When an atomically thin sheet of VAsBr (+2% biaxial strain in its plane) is calculated with DFT (PBEsol), the mean distance to the nearest neighbour is 2.505 Å, the height between the outermost atoms is 3.204 Å, the shortest distance from As to its first shell of neighbours is 2.469 Å and the longest distance from As to its first shell of neighbours is 2.469 Å.

When AgHF2 (R-3m) is calculated with DFT (PBEsol) (remark: doubtful), the hole mass (harmonic mean over directions) is 5.042 m_e.

When an atomically thin sheet of In6Se5S (-1% biaxial strain in its plane) is calculated with PET-MAD-S 1.6 (machine-learned potential), the energy relative to the unstrained cell is 1.623 meV/atom and the mean in-plane stress, positive in tension is -0.769 N/m.

We ran PBE+D3(BJ) on NbWS4 (P-6m2) (+3% biaxial strain in the (0001) plane) and found that its lattice constant a is 3.321 Å, its lattice constant c is 11.91 Å, its density is 5.914 g/cm³, its mean distance to the nearest neighbour is 2.457 Å, its shortest distance from Nb to its first shell of neighbours is 2.470 Å and its longest distance from Nb to its first shell of neighbours is 2.470 Å.

We ran GFN1-xTB (tight binding) on InGa2ScN4 (P-42m) and found that its shear modulus (Hill average) is 33.38 GPa, its Young's modulus (Hill average) is 88.88 GPa, its elastic constant C11 is 132.8 GPa, its elastic constant C12 is 80.56 GPa, its elastic constant C13 is 62.31 GPa and its elastic constant C33 is 119.2 GPa.

When V2CN (P4/mmm) (-2.4% biaxial strain in the (110) plane) is calculated with DFT (PBE) (remark: without LO-TO splitting), the highest zone-center phonon is 664 cm-1.

We ran DFT (PBEsol) on InSc2N3 (P-3m1) (on the lattice of YSc2N3) and found that its theoretical band gap is 0.94 eV.

When NbW3S3Se5 (Cm) is calculated with PBE+D3(BJ), the lattice constant a is 25.57 Å, the lattice constant b is 3.267 Å, the lattice constant c is 5.656 Å, the density is 8.168 g/cm³, the mean distance to the nearest neighbour is 2.469 Å and the β of the conventional cell is 102.3 °.

When SiGe3 (P-4m2) (+3.6% biaxial strain in the (001) plane, other dimensions held) is calculated with DFT (PBEsol) (remark: without LO-TO splitting), the highest zone-center phonon is 363 cm-1.

We ran non-SCC DFTB (tight binding) on Si5C3 (P-43m) (remark: without LO-TO splitting) and found that its highest zone-center phonon is 739 cm-1.

We ran DFT-LDA on HfZr3Si4 (Pm) (on the lattice of HfTi3Si4) and found that its theoretical band gap is 0.00 eV.

When InAl4Sb5 (Cm) (on the lattice of InGa4Sb5) is calculated with MS2, the theoretical smallest direct gap is 1.543 eV.

We ran DFT (PBEsol) on silver chromite (C2/m) (-1.5% biaxial strain in the (010) plane) and found that its longest distance from Cr to its first shell of neighbours is 1.969 Å and its strain normal to the (010) plane is 1.208 %.

We ran HSE06@PBE on Ag2TaNbO6 (R-3) (-1% uniaxial strain along [0001]) and found that its theoretical smallest direct gap is 3.543 eV.

When zinc-blende ZnS (F-43m) (+1% uniaxial strain along [111]) is calculated with DFT (PBEsol), the lowest optical phonon at the zone centre (negative if imaginary) is 275.9 cm⁻¹, the mean electronic relative permittivity is 6.068, the long-wavelength refractive index (mean over directions) is 2.463 and the birefringence (extraordinary less ordinary index) is 0.016. When unstrained ZnS (sphalerite, F-43m) is measured, the refractive index is 2.368 (visible). When unstrained ZnS (wurtzite, P63mc) is measured, the size of the birefringence is 0.004 (single crystal, at 1400 nm). When unstrained ZnS (zincblende, F-43m) is measured, the electronic permittivity is 5.35.

When YSc2InN4 (P4mm) (at 7.5 GPa) is calculated with DFT (PBE), the hole mass (harmonic mean over directions) is 0.392 m_e.